Calculated properties

We ran DFT (r2SCAN) on Mg$_{4}$Nb$_{2}$O$_{9}$ [P321] (P321-ordered, unlike-pair fraction 8%) and found that its energy relative to the P-3c1 order is 134.4 meV/atom.